DFT results

The titanium self-interstitial in hexagonal Ti5Si3 in P63/mcm was studied in PBEsol (remark: the same calculation in r2SCAN missed its lab check on diffusion in compounds; its lowest form is Ti on Si's site plus Si interstitial), where its c-axis migration barrier equals 0.60 eV, its activation enthalpy for diffusion parallel to c, ΔHf + ΔHm, at stoichiometry and 300 °C equals 3.05 eV and its migration energy along c, referenced to the lowest-energy metastable state on the migration path equals 0.43 eV. Within r2SCAN, C impurity at the fcc Cu Σ9 (221)[1-10] symmetric tilt GB (interstitial, 5.21 solute atoms per nm²) is found to have a minimum C-Cu distance of 2.02 Å, a d_min(C-C) of 2.53 Å, a Q_Bader of solute C of -0.89 e and an expansion normal to the boundary relative to the clean boundary of 0.15 Å. polar orthorhombic (Pca21) Hf0.5Zr0.5O2 with Ba on 3.12% of the cation sites and compensating vacancies on 1.56% of the O sites ((001) film at -1% biaxial strain, one quasi-random Zr16Hf15BaO63 cell, single domain, axis 1 the long one and 3 along the polarization as counted from fluorite) was studied in r2SCAN+rVV10, where its clamped-ion contribution to the piezoelectric constant e33 equals 0.61 C m⁻², its piezoelectric tensor component e33, internal-displacement contribution equals -1.87 C m⁻² and its clamped-ion elastic stiffness constant c33 equals 430 GPa. P on Si's site in TiSi2 in Cmcm (the 4c Si site whose nearest neighbor is Si at 2.38 Å) was studied in PBEsol (remark: not checked against measurements), where its E_f − E_f,min for P sites, Ti-rich limit bounded by zero native defect formation energy equals 0.00 eV, its E_f − E_f,min for P sites, Si-rich limit bounded by zero native defect formation energy equals 0.00 eV and its ΔEf relative to the most stable P site (midpoint chemical potentials) equals 0.00 eV. Mg on Al's site in YAl3N4 in Cm (an ordered alloy, on the 2a site with 4 N neighbours at a mean 1.95 Å, with the pure elements as reservoirs) was studied in HSE06 (remark: not checked against measurements), where its formation energy (EF = Eg/2) equals 1.55 eV, its stable charge state q at midgap EF equals -1 e, its formation energy in the +1 charge state with the Fermi level at the valence band maximum equals 1.72 eV and its formation energy in the -1 charge state with the Fermi level at the valence band maximum equals 3.42 eV. La-substituted Ga0.75Sc0.25N in the layered hexagonal phase, kept flat, with La at 16.7% cation-site occupancy (stress-free, one quasi-random Ga28Sc12La8N48 cell) was studied in r2SCAN+rVV10 (remark: not checked against measurements), where its lattice parameter a equals 3.559 Å and its unit-cell parameter c equals 4.815 Å. The (10-10) surface of hexagonal ZnO in P63mc (wurtzite structure, 19.6 Å slab, relaxed in the 1×1 cell, cut between atomic planes 1.87 Å apart, with Zn and O outermost on both sides, for the Zn atom 0.32 Å below the outermost atom) was studied in r2SCAN, where its atomic displacement along the outward surface normal from the bulk-truncated position equals -0.34 Å, its in-plane displacement from the bulk position equals 0.21 Å, its q_Bader equals 1.22 e and its minimum Zn-O distance equals 1.845 Å. The band of the O-H stretch of OH bonded to Hf (one mode per cell) at the reacting site after the step O-HfCl3* + H2O → O-HfCl2(OH)* + HCl (earlier: HfCl4 binds at O-H and loses Cl as HCl) on (101) surface of α-cristobalite SiO2 with 4.9 Q³ silanols/nm² (1.6 nm² cell) was studied in r2SCAN+rVV10 (remark: not checked against measurements; the product may have lower forms), where its absolute IR intensity A per cell (E-field perpendicular to the surface) equals 24 km/mol. atomic H on B-precovered Ir(111) (23.6 B/nm²) (1.61 nm² cell) was studied in RPBE//rev-vdW-DF2 (remark: the same calculation in rev-vdW-DF2 missed its lab check on clean surfaces; the search may have missed a lower arrangement of the layer), where its E_f [reference species: H2(g)] equals -0.64 eV. A surface O atom (bonded to 3 Ru, and to Hf of the adsorbate; 0.1 Å above the adsorbate-free surface's top heavy atom) beside intact adsorbed HfCp2Cl2 on O-precovered Ru(0001) (0.25 ML, hcp sites, 2×2) (coverage 0.99 per nm²) was studied in RPBE ΔSCF on r2SCAN+rVV10 geometries (remark: its lab check passed, but had no case like this), where its oxygen 1s electron binding energy below the Fermi level after calibration against a single experimental peak equals 530.59 eV. Tungsten replacing hafnium in monoclinic HfO2 (net spin 0 μB at charge +2 and 1 μB at charge +1) was studied in HISS (remark: this method missed its lab check), where its charge-state transition level (+2/+1) referenced to the VBM equals 3.12 eV and its charge-state transition level (+2/+1) under the CBM equals 3.45 eV. Within ωB97X-D3(BJ), gaseous CuBr2 (name: copper dibromide) is found to have a harmonic wave number ν̃ of vibration 1 of 4 in order of increasing energy of 22 cm-1, a harmonic wave number ν̃ of vibration 2 of 4 in order of increasing energy of 46 cm-1, a harmonic wave number ν̃ of vibration 3 of 4 in order of increasing energy of 222 cm-1 and a harmonic wave number ν̃ of vibration 4 of 4 in order of increasing energy of 405 cm-1. Within PW6B95-D3(BJ)//ωB97X-D3(BJ), an intermediate of the gas-phase ligand exchange Nb((CH3)3CN)(N(CH3)2)3 + AlH3 → NbH((CH3)3CN)(N(CH3)2)2 + AlH2(N(CH3)2) (singlet, with both the old and the new bonds) (remark: not checked against measurements) is found to have an enthalpy change from the free reactants at 298 K of -165.9 kJ mol⁻¹. An In atom (bonded to 6 O; 3.47 Å from the defect) at an O vacancy (charge +2; the missing O was bonded to 3 In; nearest metals In at 2.3 Å, In at 2.4 Å, In at 2.7 Å, Ga at 3.0 Å and Zn at 3.1 Å) in amorphous indium gallium zinc oxide with an atomic ratio of In:Ga:Zn = 4:2:3 was studied in HSE06 on r2SCAN geometries (remark: such values missed their lab check, which had only other elements; a learned potential made the glass; includes a lasting rearrangement of the glass), where its ¹¹⁵In quadrupole coupling C_Q (eQV_zz/h) equals -301 MHz. An O atom (neighbours Ga at 1.84 Å (which has 4 O), Ga at 1.87 Å (3 O), Zn at 2.00 Å (4 O); 2.95 Å from the defect) at an O vacancy (charge +1; the missing O was bonded to 2 Ga and 2 Zn; nearest metals Zn at 1.4 Å, Ga at 1.8 Å, Zn at 2.3 Å, Ga at 2.3 Å and Ga at 3.4 Å) in amorphous indium gallium zinc oxide with an atomic ratio of In:Ga:Zn = 1:3:2 was studied in HSE06 on r2SCAN geometries (remark: a learned potential made the glass; this form is never the stable one in HSE06), where its l = 0 component of the spin population in the atom's PAW augmentation sphere equals 0.006 electrons and its l = 1 projected spin population in the atom's PAW augmentation sphere equals 0.050 electrons. An O atom (bonded to H and C, and to Ge of the surface) of intact adsorbed EtOH on bare Ge(100) in the p(2×2) buckled-dimer reconstruction (coverage 0.78 per nm²) was studied in PBEsol ΔSCF on r2SCAN+rVV10 geometries, where its O 1s BE (vs. E_vac of the adsorbate-free surface, one-point calibration to experiment) equals 538.76 eV. Within DD-PBE0, oxygen interstitial defect in a-In-Zn-O, In/Zn = 1/2 (at a site where it rests at charge 0 as a peroxide ion, with O bonded to Zn at 1.97 Å, Zn at 2.08 Å, and O bonded to In at 2.13 Å, In at 2.23 Å, Zn at 2.42 Å) (remark: a learned potential made the glass; not checked against measurements, and a related check on crystals missed; a single hole may be bound too weakly; one site in one model) is found to have a charge-state transition level (0/−1) under the CBM of 0.50 eV, a charge-state transition level (−1/−2) under the CBM of 0.89 eV, a charge-state transition level (0/−1) referenced to the VBM of 2.23 eV and a charge-state transition level (−1/−2) referenced to the VBM of 1.84 eV. Within PBE0-D3(BJ) on r2SCAN+rVV10 geometries, the reaction Si-O + HF → Si-F + H-O of one molecule with one Si-O bond in low-k organosilicate glass (SiCOH) with a 2:3 CH3:Si ratio (Si27C18O45H54 supercell) (at one 1.64 Å bond picked for a low transition state, with the attacked Si bonded to 3 O and 1 C, and the leaving O to 2 Si at an angle of 127° to the bond) (remark: barely checked against measurements; the glass is a bond-switching model; probably about 0.2 eV too low, to judge by coupled cluster on molecules) is found to have a transition-state energy relative to the gas-phase molecule and pristine glass of 0.73 eV and a ΔE‡ relative to the molecule's lowest minimum beside the bond of 1.11 eV. Within HSE06, interstitial Ru in rhombohedral YOF in R-3m (remark: a lower state may be missing; this method missed its lab check on levels) is found to have a ZPL energy for hole capture by the +1 charge state of 4.01 eV, a Franck–Condon relaxation energy on hole trapping by the +1 charge state of 1.55 eV, a ⟨ħω⟩ (h⁺ capture, initial q = +1) of 55 meV, a lower limit of the Huang-Rhys parameter for hole capture at q = +1 of 28.2, a classical hole capture barrier from the configuration coordinate diagram (initial charge +1) of 0.97 eV and a free-to-bound emission peak (radiative hole capture, initial q = +1) of 2.45 eV. the Al(CH3)2Cl adsorbate on the NiAl(110) slab with mixed Al–Ni termination and a pre-existing Al adlayer of 12.8 atoms/nm² (0.94 nm² cell) was studied in optB88-vdW//rev-vdW-DF2 (remark: the same calculation in rev-vdW-DF2 missed its lab check on clean surfaces), where its adsorption energy E_ads (negative = bound) equals -1.27 eV and its ΔE_ads relative to the clean surface (positive = weaker adsorption) equals -0.06 eV. Hf(NEtMe)4 adsorbed on fluorinated α-Al2O3(0001), with 15.3 bridging F per nm² (coverage 0.73 per nm², intact) was studied in RPBE-D3//r2SCAN+rVV10 (remark: not checked against measurements), where its adsorption energy (negative if bound) equals -0.77 eV. the gas-phase dissociation CoFCl⁺ → CoF⁺ + Cl was studied in ωB97M-V//ωB97X-D3(BJ) (remark: not checked against measurements), where its energy of dissociation at 0 K equals 2.07 eV. the reaction SiH2SiH2* → 2 SiH2* on Mo/Si-terminated tetragonal MoSi2(110) was studied in optB88-vdW//rev-vdW-DF2 (remark: not checked against measurements), where its reaction energy relative to isolated adsorbed species, without coadsorbate interactions equals -0.25 eV. Within r2SCAN, w-Al0.75Sc0.25N with 6.25% Si and 2.08% compensating vacancies on the cation sublattice ((0001) film at 0% biaxial strain, one quasi-random Al32Sc12Si3N48 cell) (remark: the same calculation in r2SCAN+rVV10 missed its lab check) is found to have a squared thickness-mode coupling factor k_t² of 14.8 %.